Calculated properties

We ran RPBE on rescaled r2SCAN geometries on H trapped at a vacancy of C in tungsten hemicarbide (space group No. 162) (symmetry-distinct C site of lowest energy, H–W coordination number 6, vacancy creation included, H<sub>2</sub> gas and elemental C as reservoirs) (remark: not checked against measurements) and found that its heat of solution without zero-point correction is 0.33 eV and its ΔE<sub>sol</sub> (with r2SCAN ZPE correction) is 0.35 eV.